When B on Si's site next to Cl on C's site in 4H-SiC (P63mc) (in its lowest form at each charge) is calculated with HSE06 (remark: not checked against measurements), the V_rel (q = +1, EF = VBM) is 4.2 Å³, the V_rel (q = +1, EF = CBM) is 4.6 Å³, the linear strain dependence of the formation energy under in-plane biaxial tension on (001), defect charge +1, Fermi level pinned at the valence band edge is -183 meV/%, the rate of change of the formation energy with uniaxial-stress tensile strain along [100], q = +1, Fermi energy at the valence band edge, lowest value over orientations is -99 meV/% and the formation energy change per unit tensile strain under [100] uniaxial stress, highest value over orientations, q = +1, EF at the valence band maximum is -38 meV/%.
When a Ga atom (bonded to 4 O at 1.83 to 1.87 Å) (the 2nd highest in coupling of 3 such) in a-GaZnO (Ga:Zn = 2:1) (quenched structure 6, no defects) is calculated with r2SCAN with semicore states (remark: such values missed their lab check; a learned potential made the glass), the quadrupole interaction constant C_Q of the ⁷¹Ga nucleus is -12.6 MHz.
When an O atom (bonded to 2 In and 1 Ga; 2.81 Å from the defect) at an O vacancy holding one H (charge -1; as H on metal; the missing O was bonded to 3 Ga; nearest metals Ga at 2.0 Å, Ga at 2.2 Å, Ga at 2.2 Å, Ga at 3.4 Å and In at 3.5 Å) in a-InGaO (In:Ga = 1:5) is calculated with r²SCAN (remark: not checked against measurements; a learned potential made the glass; it may ionize in a larger cell; metals trap two of the electrons, and in HSE06 such forms are almost never as stable as charge +1; without the cell's charged background, about 0.2 eV higher per unit of positive charge; with the core hole its sign may differ), the initial-state O 1s core-level shift (CLS) from the mean O binding energy in the defect-free film is -0.92 eV and the initial-state contribution to the O 1s binding energy shift, referenced to the same atom with no defect present is -0.01 eV.
When polar Pca2₁ HfO2 with anion-site N at 3.12% and charge-compensating O vacancies at 1.56% of the O sites (lattice-matched to the (001) plane of the polar phase at -2% biaxial strain, in its own lowest-energy orientation, Hf32O61N2 supercell) is calculated with r²SCAN (remark: not checked against measurements), the energy above the polar Pca2_1 film is -26.5 meV per formula unit.
We ran ωB97M-V//ωB97X-D3(BJ) on the gas-phase reaction WF6 + SiH3OH → W(OSiH3)F5 + HF (second reactant: a molecular model of a lone silanol, in its smallest model; surface modeled: silica) (remark: not checked against measurements) and found that its ΔGr at 1 bar and 100 °C is -11.2 kJ mol⁻¹, its ΔGr at 1 bar and 200 °C is -9.8 kJ mol⁻¹, its ΔGr at 1 bar and 300 °C is -8.4 kJ mol⁻¹ and its ΔGr at 1 bar and 400 °C is -6.9 kJ mol⁻¹.
When a Cl atom (bonded to Al; accepting an H bond from O; one of 2 alike) of intact adsorbed AlCl3 on OH-terminated m-HfO2(001) (7.6 bridging OH nm⁻²) (adsorbed at an areal density of 0.95/nm²) is calculated with r2SCAN ΔSCF on r2SCAN+rVV10 geometries (remark: not checked against measurements; at best metastable, as a reacted form is lower), the ΔBE(Cl 2p3/2) vs. Cl bonded to Al in AlCl3(g) is -2.18 eV, the ΔBE_initial(Cl 2p3/2) vs. Cl bonded to Al in AlCl3(g) is -1.02 eV and the core-hole screening part of the Cl 2p3/2 CLS relative to Cl bonded to Al in an isolated AlCl3 molecule is -1.16 eV.
When the etch step (*O)3Si(OSi(CH3)3) + HF(g) → (*O)2SiF(OSi(CH3)3) + *OH (HF breaking the Si-O back bond) on amorphous SiO2 with 2.1 OSiMe3 and 2.1 OH per nm² (at the Si that starts bonded to O at 1.59, O at 1.61, O at 1.65 and O at 1.65 Å, whose 1.65 Å bond breaks, 1.45 nm² cell) is calculated with r2SCAN+rVV10 (remark: one patch of a glass that a learned potential made; one site of one small amorphous model), the vacuum-aligned HOMO level of the starting slab is -7.00 eV, the pre-reaction lowest unoccupied energy level of the slab with respect to vacuum is -1.40 eV and the outward dipole moment of the cell at the TS relative to the unreacted surface is -0.20 e Å.
When an N dangling bond (backed by two Si and one Ga) (charge -1; 1.3 Å into the amorphous Si3N4 from the interface at the Ga face (0001) of GaN; nearest its centre are N at 0.0 Å, Si at 1.7 Å and Si at 1.8 Å) in a stack of Si3N4/GaN structure with polar interfaces is calculated with PBEsol on HSE06 geometries (remark: atoms' shifts narrowly missed their lab check; one small model of the interface), the initial-state N 1s XPS shift produced by the defect at a single atomic site 0.0 Å from its center is -1.70 eV, the initial-state Si 2p XPS shift produced by the defect at a single atomic site 1.7 Å from its center is -0.71 eV, the initial-state Si 2p XPS shift produced by the defect at a single atomic site 1.8 Å from its center is -0.84 eV, the initial-state Ga 2p XPS shift produced by the defect at a single atomic site 2.0 Å from its center is -0.73 eV, the initial-state N 1s XPS shift produced by the defect at a single atomic site 2.6 Å from its center is -0.60 eV and the mean initial-state N 1s core-electron binding energy shift (ΔCEBE) induced by the defect on 2 atoms lying 2.9 Å from its centre is -0.51 eV.
We ran r2SCAN+rVV10 on a single Ni adatom on clean InP(110) (remark: the adatom is metastable, as it's lower once it enters or rearranges the surface; it lies within the top layers, so is no ordinary adatom) and found that its nearest-neighbor P distance at the lowest-energy site is 2.21 angstrom, its height above the topmost atom of the clean surface at the most stable adsorption site is -0.85 angstrom, its Bader charge at the preferred adsorption site is 0.00 e and its absolute Hirshfeld spin moment of the adatom at its most stable site is 0.00 Bohr magnetons.
We ran r²SCAN on an In atom (bonded to 6 O; 3.81 Å from the defect) at an O vacancy holding one H (charge -1; as H on metal; the missing O was bonded to 1 In and 2 Zn; nearest metals Zn at 1.8 Å, Zn at 2.0 Å, In at 2.1 Å, In at 3.3 Å and Ga at 3.4 Å) in amorphous In-Ga-Zn oxide (In:Ga:Zn = 3:1:2) (remark: such values missed their lab check, which had only other elements; a learned potential made the glass; it may ionize in a larger cell; metals trap two of the electrons, and in HSE06 such forms are almost never as stable as charge +1) and found that its C_Q (e²qQ/h) of ¹¹⁵In is 320 MHz and its quadrupolar asymmetry is 0.41.
We ran PBEsol on one Mg adatom on a θ-TaN(0001) slab whose next N layer is wholly NH (not reacted with the substrate) (remark: the same calculation in r2SCAN+rVV10 missed its lab check; an idealized termination) and found that its adsorption energy relative to the isolated gas-phase atom (positive = exothermic) is 1.69 eV.
When Ga-site Cu (Cu_{Ga}) in zinc blende gallium phosphide (F-43m, #216) (total magnetic moment 1 μB for q = -1 and 0 μB for q = -2) is calculated with HSE06 + one-dimensional multiphonon theory (remark: from an extrapolated curve; other routes probably dominate; such values missed their lab check badly, and real capture can be far faster), the direct multiphonon hole capture cross-section at 300 K, charge state -2 is 7.2e-22 cm², the direct multiphonon hole capture cross-section at 150 K, charge state -2 is 8.9e-24 cm², the direct multiphonon hole capture cross-section at 450 K, charge state -2 is 2.6e-20 cm², the Cp (300 K, direct multiphonon capture, defect charge q = -2 before capture) is 1e-14 cm³/s and the activation energy of the hole capture cross section near 300 K for charge state -2 is 0.21 eV.
We ran rev-vdW-DF2 on Mg_6 on bare Ge(100)-p(2×2) with tilted (buckled) dimers (best structure from the search, no reaction with the substrate) (remark: the same calculation in r2SCAN+rVV10 missed its lab check; an atom lies within the surface; may include a change of the surface itself; a larger cell may hold a lower, longer shape; rests on an intact structure that is metastable against reacting with the surface; the flat form isn't level) and found that its detachment energy of one atom to an isolated adatom is -0.04 eV.
We ran PBE0-D3(BJ)//ωB97X-D3(BJ) on the gas-phase dissociative ionization e⁻ + Ta(NtBu)(NMe2) → Ta(NtBu) + NMe2⁺ (rearranged) + 2 e⁻ (remark: not checked against measurements) and found that its thermochemical onset at 0 K is 9.57 eV.
When the ligand transfer F* + AlCl(CH3)2 → Cl* + AlF(CH3)2, which hands Cl to a top Al atom (originally bonded to 5 F; already with 2 Cl in place of as many F) on α-AlF3(01-12) at its fivefold-coordinated site (1.92 nm² supercell) is calculated with r2SCAN+rVV10 (remark: not checked against measurements; other bonds change too), the ΔE_rxn (separated reactants → adsorbed products, before desorption) is -1.05 eV.
When Ag on Si's site at the 30° Shockley partial in Si (Fd-3m) (Burgers vector 1/6⟨112⟩, line along ⟨110⟩, glide plane (111), core structure: glide set, with its core atoms paired along the line, one defect per 15.4 Å of line) is calculated with r²SCAN (remark: not checked against measurements), the Fermi level above the bulk VBM at which the defect at the core changes between charge states 0 and -1 is 0.32 eV, the +1/0 charge-state transition energy in the bulk crystal, away from the dislocation, referenced to the bulk valence band edge is 0.08 eV and the 0/-1 charge-state transition energy in the bulk crystal, away from the dislocation, referenced to the bulk valence band edge is 0.55 eV.
We ran PBEsol on Au at a Σ = 11 (332)[1-10] symmetric tilt GB in body-centred cubic Mo (areal solute density 1/0.93 nm⁻²) (remark: the same calculation in r2SCAN missed its lab check) and found that its ΔE_seg for the most stable segregation site, bulk Mo substitutional reference (negative = attractive) is -1.30 eV.
We ran HSE06-D3(BJ)//r2SCAN+rVV10 on the reaction Cu(CF3COO)* + Cl* → Cu vacancy + CuCl(CF3COO)(g) at a top Cu atom (originally bonded to 4 Cl) on CuCl2 (001) (1.67 nm² supercell) (remark: not checked against measurements; a lower magnetic state may exist; its electronic state is in doubt) and found that its energy change on desorption of the etch product is 3.06 eV.
When a free-standing (110) film of 10 cation layers cut from zinc blende (F-43m) ZnO (indexed on a 4.5 × 4.5 × 4.5 Å cell, 2×2 cell, with 3 H2O taken up on each face per 58 Å² cell) is calculated with one-shot HSE06 on r2SCAN+rVV10 orbitals and geometries (remark: not checked against measurements; sensitive to the arrangement of H; the k-mesh can miss a band edge), the E_vac − E_VBM averaged over both surfaces is 5.88 eV, the EA (average of both surfaces) is 3.12 eV and the computed energy band gap (counting any surface states) is 2.76 eV.
We ran rev-vdW-DF2 on the reaction Ir(EtCp)(cod)* → Ir(cyclo[C(CHCH3)CHCHCHCH])(cod)* + H* on Ir(211) precovered with 5.5 H per nm² (1.82 nm² cell, cod: 1,5-cyclooctadiene) and found that its length of the breaking C-H bond in the transition state is 1.46 angstrom, its TS imaginary mode frequency with a frozen slab (absolute value) is 599 1/cm, its net Bader charge of the adsorbate at the transition state is -0.06 e and its zero-point energy contribution to the forward activation barrier is -0.16 eV.
When the reaction H2O(g) → OH* + H* (dissociative adsorption) at the two atoms of one dimer (bare C and bare C) on otherwise H-passivated diamond(001)-2×1 (1.01 nm² supercell) is calculated with transition-state theory on HSE06-D3(BJ)//r2SCAN+rVV10 (remark: r2SCAN+rVV10 missed its lab check on barriers), the log10 r (r in s⁻¹ per free site), from the gas phase at 1 Torr and 700 °C is -1.3, the log10 r (r in s⁻¹ per free site), from the gas phase at 1 Torr and 900 °C is -0.6, the log10 r (r in s⁻¹ per free site), from the gas phase at 1 Torr and 1100 °C is -0.1 and the base-10 logarithm of the rate constant (s⁻¹) at 700 °C, with the adsorbed state as the initial state is 5.9.
When randomly placed Al atoms on Zr sites in Zr4Al3 (P6/mmm) (6.2 per 100 lattice sites, or 11% of the Zr sites) is calculated with PBEsol, the closest Al···Al contact is 2.61 angstrom, the minimum Al–Zr nearest-neighbor distance is 2.59 angstrom and the closest Zr···Zr contact is 2.52 angstrom.
When SiH3CH3 adsorbed on Si-terminated TaSi2(10-12) precovered with 15.7 F per nm² (supercell area of 1.53 nm²) is calculated with rev-vdW-DF2 (remark: the surface itself rearranges; the layer rearranges into a lower form than its reference; the layer has a lower arrangement that the search missed; the search may have missed a lower arrangement of the layer; may include a further rebuilding of the surface), the sum of net atomic Bader charges over the adsorbate is 0.19 e, the adsorption-induced work function change is -0.46 eV and the highest unscaled harmonic adsorbate frequency ω_max is 3078 1/cm.
We ran LAK + defect scattering theory on interstitial C next to a vacancy of Al in Al5W (P6322) (vacancy on the 6g Al site) (remark: not checked against measurements; only the initial slope, as a whole at.% may add far less) and found that its direction-averaged residual resistivity per atomic percent in the dilute limit is 50.6 μΩ cm per at.%.
When Si-site vanadium in beta-silicon nitride (P6_3/m, #176) (charge -2, spin 3/2, about Cs symmetry, nucleus: Si with 4 N at 1.65 to 1.77 Å, 3.0 Å from the atom with the most spin, mean of 2 alike) is calculated with r2SCAN on HSE06 geometries, the Voronoi spin population of the atom is 0.018 electrons.
We ran transition-state theory with Eckart tunneling on r2SCAN-D4//ωB97X-D3(BJ) on the reaction of SiHCl3 with PH3 to form PH2SiHCl2 and HCl in the gas phase (remark: the same calculation in ωB97M-V missed its lab check on rates) and found that its log₁₀[k∞(100 °C)/(cm³ molec⁻¹ s⁻¹)] is -33.2, its log₁₀[k∞(200 °C)/(cm³ molec⁻¹ s⁻¹)] is -28.9, its log₁₀[k∞(300 °C)/(cm³ molec⁻¹ s⁻¹)] is -26.1 and its log₁₀[k∞(400 °C)/(cm³ molec⁻¹ s⁻¹)] is -24.1.
When the reaction Si-C + CH3OH → Si-OCH3 + H-C of one molecule with one Si-C bond in H-containing amorphous SiOCN (11 at.% H, simulated as Si40O40N18C10H14) (at a single typical bond 1.86 Å long, where the attacked Si has 2 Si–O, 1 Si–N and 1 Si–C bonds and the leaving C has 2 C–H and 2 C–Si bonds, the reacting one at 109°, 110° and 112° to the others) is calculated with r2SCAN on r2SCAN+rVV10 geometries (remark: barely checked against measurements; the glass is a bond-switching model; probably about 0.2 eV too low, to judge by coupled cluster on molecules), the transition state energy ETS (referenced to the free gas and pristine glass) is 2.63 eV and the ΔE‡ relative to the molecule's lowest minimum beside the bond is 3.08 eV.
We ran HSE06 on Ca on Y's site next to Zr on Y's site in cubic Y2O3 (Ia-3) (charge +1, spin 1/2, on the Y site with 6 O at a mean 2.28 Å and the Y site with 6 O at a mean 2.28 Å, about C1 symmetry, nucleus: O with 4 Y at 2.26 to 2.35 Å, 2.83 Å from the atom with the most spin) and found that its p-orbital spin population in the atom's PAW sphere is 0.062 electrons.
We ran LC-ωPBE-D3(BJ)/SMD//B3LYP-D4 on the aqueous oxidation of the Si-B bond of SiH2(OH)-BH3⁻ (a cluster model of boron-doped silicon) by peracetic acid with HF (3 further explicit waters, etchant at 1 mol/L, its parts already together, one-step oxidation) (remark: this method missed its lab check; another of the molecules may react from a side branch more easily) and found that its ΔG‡(25 °C, largest rise from reactants or any earlier minimum) is 120.2 kJ mol⁻¹ and its lg(k/s⁻¹) per bond from Eyring theory at 25 °C and c(preassociated etchant) = 1 mol/L is -8.3.
When rutile GeO2 (P42/mnm) with a 4.17% Ti fraction on the Ge sublattice (1.5×10²¹ cm⁻³) (periodic array of neutral dopants, at the undoped r2SCAN lattice, site symmetry mmm) is calculated with r²SCAN (remark: not checked against measurements), the avg. NN bond length at the Ti atom is 1.936 angstrom, the shortest nearest-neighbour bond length at the titanium atom is 1.928 angstrom, the longest bond length around Ti is 1.953 angstrom, the displacement of the Ti atom from its ideal lattice site is 0.00 angstrom and the average bond length of the replaced host atom before doping is 1.888 angstrom.
We ran RPBE//rev-vdW-DF2 on dissociation of adsorbed Si3H8 into adsorbed SiH3SiH2 and SiH3 on Ni/Si-terminated NiSi(111) with 0.6 1,4-diisopropyl-1,4-diazabutadiene (iPr-dad) per nm² already adsorbed (1.54 nm² cell, iPr-dad: 1,4-diisopropyl-1,4-diazabutadiene) (remark: not checked against measurements; an adsorbed state may be short-lived) and found that its ΔE of reaction with adsorbates at infinite separation is -1.40 eV.
We ran G0W0@ωB97X-D3(BJ)//ωB97X-D3(BJ) on gaseous SiMeI3 (name: triiodo(methyl)silane) and found that its binding energy of occupied level 1, counted from the highest, with levels of like energy grouped is 9.5 eV, its binding energy of occupied level 2, counted from the highest, with levels of like energy grouped is 9.8 eV, its binding energy of occupied level 3, counted from the highest, with levels of like energy grouped is 10.2 eV, its binding energy of occupied level 4, counted from the highest, with levels of like energy grouped is 10.4 eV, its binding energy of occupied level 5, counted from the highest, with levels of like energy grouped is 12.1 eV and its binding energy of occupied level 6, counted from the highest, with levels of like energy grouped is 12.6 eV.